Computed values

cubic LuAl₂ [Fd3̄m, #227], randomly distributed Lu vacancies, c = 5.9/100 per lattice site, or 18% relative to Lu sites only
functional: DFT-PBEsol
shortest distance from Lu to the nearest Lu: 3.30 Å
shortest distance from Lu to the nearest Al: 3.08 Å
shortest distance from Al to the nearest Al: 2.65 Å

Al3Lu [Pm-3m], randomly placed Lu atoms on Al sites, 5.8 per 100 lattice sites, or 8% of the Al sites
functional: DFT-PBEsol
shortest distance from Lu to the nearest Lu: 2.94 Å
shortest distance from Lu to the nearest Al: 2.81 Å
shortest distance from Al to the nearest Al: 2.67 Å